Compound, Space group, Case, Method, Remark, Result
hydroxylated (101) face of α-cristobalite SiO2 with 4.9 OH nm⁻² present as single silanols, -, "loss peak (mostly the antisymmetric deformation of CH3 bonded to Si) in the infrared difference spectrum (after less before, reacting groups only, field normal to the surface, 20 cm-1 line width) of the step O-SiMe3* + ZrCl4 → O-ZrCl3* + SiMe3Cl (earlier: SiMe3(NMe2) binds at O-H and loses NMe2 as HNMe2), simulation cell of 1.6 nm²", r2SCAN+rVV10, not checked against measurements; the product may have lower forms, "decrease in IR intensity per cell (single-line equivalent, matched by peak height) 7.2 km/mol"
cubic Y2O3, -, "H_i-Ca_Y complex, charge -1, spin 1/2, on the Y site with 6 O at a mean 2.28 Å, about C1 symmetry, nucleus: Ca with 6 O at 2.36 to 2.38 Å, part of the defect, 4.15 Å from the atom with the most spin", PBEsol on HSE06 geometries, this charge is never the stable one; the isotropic part lacks core polarization, A_iso(⁴³Ca) -3.14 MHz; anisotropic ⁴³Ca hyperfine constant b (A∥ = a + 2b) -0.55 MHz
NbC, Fm-3m, "O trapped at a vacancy of Nb, O next to 5 Nb, host C displaced off the lattice sites, including the vacancy's formation, O taken from O2 gas, removed Nb referred to the pure element", r2SCAN+rVV10 on rescaled r2SCAN geometries, "not checked against measurements; the defect's cell may have distorted, which slightly raises its energy", solution energy without ZPE correction 2.18 eV; solution energy with zero-point vibrational energy (ZPVE) evaluated at the r2SCAN level 2.19 eV
HfSiO4, I41/amd, "La on Hf's site next to N on O's site, in its lowest form at each charge", hybrid DFT (HSE06), the pair may not be bound; not checked against measurements, "variation in defect formation energy with Fermi level at the top of the valence band, charge state -2, isotropic volume change of -1.5% 476 meV; variation in defect formation energy with Fermi level at the top of the valence band, charge state -2, isotropic volume change of +1.5% -473 meV; strain-induced shift in formation energy under -2% in-plane biaxial strain on (001), q = -2, E_F = E_VBM 826 meV; strain-induced shift in formation energy under +2% in-plane biaxial strain on (001), q = -2, E_F = E_VBM -762 meV; E_form(ε = -1%) − E_form(ε = 0), uniaxial σ ∥ [100], q = -2, E_F = E_V, lowest-energy orientation 183 meV; E_form(ε = +1%) − E_form(ε = 0), uniaxial σ ∥ [100], q = -2, E_F = E_V, lowest-energy orientation -193 meV"